| Crystal | Symmetry | System | Theory | Remark | Result |
|---|---|---|---|---|---|
| ordered Si0.5Ge0.5 | F-43m | Si recoil, single 20.6 eV recoil event in a 144-atom cell at 0 K, 4-fold Ge coordination, launched ~3° from [110] and 38° from the vector to a bonded neighbour, initial line of flight passing 0.2 Å from the Si atom 3.9 Å ahead | r²SCAN molecular dynamics | - | PKA displacement at t = 415.71 fs 6.81 Å; PKA displacement at t = 619.42 fs 7.04 Å; PKA displacement at t = 932.42 fs 7.26 Å |
| Sn_3 on tetragonal W2N (β-Mo2N type), clean (001) surface | - | most stable 3D or vertical isomer | DFT-PBEsol | the program warned about an electronic state; the surface is metastable, as it has a lower form | shortest Sn-Sn internuclear distance in the cluster 2.64 Å; closest contact with a surface N atom 2.40 Å; net Bader charge of the cluster -0.11 e; net Hirshfeld spin moment of the cluster 1.0 Bohr magnetons; cluster/support interaction energy with the isolated cluster kept at its adsorbed geometry (positive for attraction) 2.36 eV |
| O vacancy in a-InGaZnO4 (quench rate 270 K/ps) | - | sample #5, 168 atoms | DFT-HSE06 | a learned potential made the glass; not checked against measurements; corrected for the glass's own relaxation; a lower path may be missing | percolation barrier for migration, referenced to the deepest site, charge +2 0.97 eV |
| α-cristobalite SiO2(101) surface with 4.9 single silanol groups per nm² | - | O atom (in C2H6AlO3; bonded to O and C; accepting an H bond from O) of the adsorbed product of the step O-AlMe2* + O3 → O-AlMe(CH2-OOOH)* (earlier: AlMe3 monomer binds at O-H and loses Me as CH4), 0.61 nm⁻² coverage | r²SCAN ΔSCF on r²SCAN+rVV10 geometries | not checked against measurements; the product may have lower forms | ΔBE(O 1s) vs. O bonded to O in O3(g) -2.59 eV; O 1s initial-state shift vs O bound to O in gaseous O3 -1.00 eV; final-state effect on the oxygen 1s core-level shift from oxygen bonded to another O atom in an isolated O3 molecule -1.59 eV |
| In-doped wurtzite AlN with In on 8.33% of cation sites, confined to alternate (0001) planes | - | no applied stress or strain, modeled with an Al44In4N48 cell | DFT-r2SCAN | - | static dielectric tensor component ε11 = ε22 at constant strain (3 ∥ c) 8.11; static dielectric tensor component ε33 at fixed strain 9.47 |
| Ge(100)-(2×1):H,OH (one of each per dimer, OH at the same end of every dimer in a row) | - | band of the rock of CH3 bonded to C (mixed with the rock of CH3 bonded to N; the highest in wavenumber of 3 such; 4 modes per cell) at the reacting site after the step O-H* + Hf(NEtMe)4 → O-Hf(NEtMe)3* + HNEtMe, 1.3 nm² surface cell | DFT-PBEsol | not checked against measurements; the product may have lower forms; rough, from few k-points | per-cell infrared absorption intensity summed over x and y in the surface plane 29 km/mol |
| gaseous ScCl2(OEt) | - | - | PBE0-D3(BJ) | - | Sc-Cl internuclear separation (center-ligand) 2.304 Å; Sc-O internuclear separation (center-ligand) 1.816 Å; IAO net atomic charge on the central scandium atom 1.36 e; net Bader charge on the Sc center 2.04 e |
| amorphous ternary oxide containing gallium and zinc in a mole ratio of 2 to 1 | - | O atom (neighbours Ga at 1.89 Å (which has 4 O), Ga at 1.91 Å (4 O), Ga at 1.96 Å (5 O); 2.47 Å from the defect) at an O vacancy (charge +2; the missing O was bonded to 3 Ga; nearest metals Ga at 2.2 Å, Ga at 2.2 Å, Ga at 2.8 Å, Ga at 3.3 Å and Zn at 3.4 Å) | HSE06 ΔSCF on r²SCAN geometries | not checked against measurements; a learned potential made the glass; includes a lasting rearrangement of the glass; without the cell's charged background, about 0.2 eV higher per unit of positive charge | O 1s chemical shift in binding energy, referenced to the average of all O sites in the defect-free film 0.21 eV |
| amorphous Al2O3 with 7.2 OH per nm² | - | reaction [C2H3O2]* + MoCp2H2 → H* + [C2H3O2]MoH(C5H5)2* (MoCp2H2 = bis(cyclopentadienyl)dihydridomolybdenum) at a full inhibitor layer of acetic acid (bound by AcOH + OH* → C2H3O2* + H2O; 5.4 per nm²), 1.11 nm² cell | r²SCAN+rVV10 | an unconfirmed saddle; one patch of a glass that a learned potential made; other bonds change too; the reference layer relaxed to a lower form; the slab has a lower form | d(Mo–O) of the reacting pair at the TS 3.05 Å; d(H–Al) of the reacting pair at the TS 1.73 Å; d(Mo–H) of the reacting pair at the TS 2.45 Å; d(O–Al) of the reacting pair at the TS 3.78 Å |
| antipolar orthorhombic (Pbca) Hf0.5Zr0.5O2 with Ga on 3.12% of the cation sites and F on 1.56% of the anion sites | - | stress-free, one quasi-random Zr16Hf15GaO63F cell | DFT (LDA) | not checked against measurements | shortest axis of the pseudocubic unit cell 4.964 Å; middle pseudocubic lattice parameter 5.012 Å; longest pseudocubic lattice parameter 5.190 Å |
| hexagonal GaN | - | vacancy on the N sublattice, charge state +3, free-carrier scattering neglected, directionally averaged | PBEsol (partly with r²SCAN force constants) + T-matrix and Boltzmann transport | the same calculation in r2SCAN missed its lab check on dopants that give free carriers; the defect's scattering is probably a little low; a lower structure may have been missed; this charge state may not be the stable one | lattice thermal conductivity at 300 K for a defect concentration of 1 × 10¹⁷ cm⁻³ 224 W m-1 K-1; lattice thermal conductivity κL (300 K, 1e18 defects/cm³) 218 W m-1 K-1; 300 K lattice thermal conductivity at a defect density of 1E19 cm-3 181 W m-1 K-1; lattice thermal conductivity at 300 K for a defect concentration of 1 × 10²⁰ cm⁻³ 90.2 W m-1 K-1; κ_lat(300 K) at a defect concentration of 1×10²¹ cm⁻³ 29.5 W m-1 K-1 |
| hexagonal SiC (4H, P6₃mc) containing 3.8×10²⁰ B atoms/cm³ in place of 0.781% of the Si atoms | - | periodic array of neutral dopants, site beside 4 C (hexagonal), at the undoped r2SCAN lattice, site symmetry 3m | DFT-r2SCAN | not checked against measurements; another form is close in energy, and other methods may prefer it | SOC-induced change in E_VBM − EF (undoped host, rigid-band approximation, same hole concentration) 0.004 eV |
| clean Ru(0001) surface | - | inhibitor layer of ethanethiol (bound by EtSH → C2H5S* + ½ H2), surface cell area 1.57 nm² | r²SCAN+rVV10 | this method missed its lab check on layers' densities and losses | full-layer coverage, until sites run out or further molecules gain over 1.9 eV less than the first 6.3 molecules per nm² |
| aqueous cleavage of the Si-O bond of Si(OSi(OH)3)F2-OSi(OH)3 (a cluster model of SiO2) by HF with H3O⁺ | - | 3 more waters included explicitly, 1 mol dm⁻³ etchant with its components already associated, proceeds associatively | ωB97M-V/C-PCM//B3LYP-D4 | this method missed its lab check; in ωB97M-V/SMD it lies below a neighboring minimum, so is no barrier from that side | relative Gibbs energy of TS2 (hydrogen transfer, 25 °C, separated reactants as zero) 42.5 kJ/mol; G_rel of the 3rd TS (Si-O bond-breaking step, T = 25 °C, zero at isolated reactants) 35.1 kJ/mol |
| SiH2F* → SiH2* + F* on the Si-terminated NbSi2(10-12) surface | - | - | optB88-vdW//rev-vdW-DF2 | not checked against measurements | reaction energy for separately adsorbed reactants and products 0.00 eV |
| the aqueous cleavage of the Si-N bond of SiF3-NH2 (a cluster model of silicon nitride) by F⁻ | - | 3 further explicit waters, etchant at 1 mol/L, associative path | ωB97M-V/SMD//B3LYP-D4 | this method missed its lab check; rough, as its top isn't a saddle; ωB97M-V's Si-N barriers are far below those from measured etch rates | Gibbs free energy barrier at 25 °C (largest rise from the reactants or any preceding minimum) 39.2 kJ/mol; log10 of the reaction rate per bond in 1/s from the Eyring equation at 25 °C with 1 M etchant 5.9 |
| the aqueous cleavage of the Si-H bond of SiH(GeH3)F-H (a cluster model of SiGe) by OH⁻ | - | 3 further explicit waters, etchant at 1 mol/L, associative path | ωB97M-V/SMD//B3LYP-D4 | this method missed its lab check; rough, as its top isn't a saddle | in vacuo electronic energy contribution to the free energy of activation at 25 °C 52.8 kJ/mol; continuum solvation contribution to ΔG‡ at 25 °C 14.1 kJ/mol; ZPE part of the Gibbs barrier (25 °C) -15.6 kJ/mol; thermal enthalpy term in the activation free energy at 25 °C -2.9 kJ/mol; entropic contribution (−TΔS‡) to the Gibbs free energy of activation at 25 °C 4.8 kJ/mol |
| a bilayer of α-In2Se3-type Ga2Se3 (fourfold side down) in AbBcA BcCaB stacking | - | sites lettered from the bottom, anions in capitals | r²SCAN+rVV10 | not checked against measurements | VB maximum at 0.32 of the Γ-to-M segment (upper vacuum level set to zero) -6.370 eV; layer 1 contribution to the VBM (layers counted from the bottom) 0.00 %; layer 2 contribution to the VBM (layers counted from the bottom) 100 %; CB edge position (M point) vs. top vacuum level -6.083 eV; layer 1 contribution to the CBM (layers counted from the bottom) 97 %; layer 2 contribution to the CBM (layers counted from the bottom) 3 % |
| pair of neutral O and S atoms in vacuum | - | lowest-energy state found, ratio of the interatomic potential to the unscreened nuclear repulsion | scalar-relativistic r²SCAN | not checked against measurements | screening function Φ(R = 0.35 Å) 0.164; screening function Φ(R = 0.4 Å) 0.133; screening function Φ(R = 0.45 Å) 0.111; screening function Φ(R = 0.5 Å) 0.0935; screening function Φ(R = 0.6 Å) 0.0693; screening function Φ(R = 0.7 Å) 0.0469 |
| N_Se + V_Se (same atomic plane) in a free-standing 2H-MoSe2 ML | - | - | rev-vdW-DF2 | such values missed their lab check | (2-/-) defect level above the top of the valence band 2.21 eV; (2-/-) defect level below the bottom of the conduction band -0.72 eV; ε(-1/-2) vs. vacuum -3.32 eV |
| amorphous HfO2 with 6.7 OH per nm² | - | reaction SiPh(OMe)3 → SiPh(OMe)2* + OMe* (SiPh(OMe)3 = trimethoxy(phenyl)silane), 1.19 nm² cell | rev-vdW-DF2//r²SCAN+rVV10 | r2SCAN+rVV10 missed its lab check on barriers; a lower path may exist; a proton moves first, over the path's highest saddle; one patch of a glass that a learned potential made; other bonds change too | transition-state energy (relative to the separated reactants, after a proton's move) -1.31 eV |
| an isolated pair of neutral N and Ar atoms | - | lowest electronic state found, relative to the separate atoms | scalar-relativistic PBE0 | not checked against measurements | interatomic potential energy U(r) at r = 0.1 Å 9424.3 eV; interatomic potential energy U(r) at r = 0.125 Å 6627.2 eV; interatomic potential energy U(r) at r = 0.15 Å 4906.1 eV; interatomic potential energy U(r) at r = 0.2 Å 2938.1 eV; interatomic potential energy U(r) at r = 0.25 Å 1870.3 eV; interatomic potential energy U(r) at r = 0.3 Å 1242.4 eV |
| gaseous ZnEt(OiPr) | - | name: ethyl(isopropoxo)zinc | r²SCAN-D4//ωB97X-D3(BJ) | not checked against measurements; the ion is at best metastable | electron affinity (adiabatic) 0.00 eV; vertical electron detachment energy of the anion 0.92 eV |
| the gas-phase dissociative electron attachment e⁻ + SiH(NMe2)3 → Si(NMe2)3 + H⁻ | - | - | B2GP-PLYP-D3(BJ)//ωB97X-D3(BJ) | not checked against measurements | thermochemical threshold at 0 K 3.41 eV |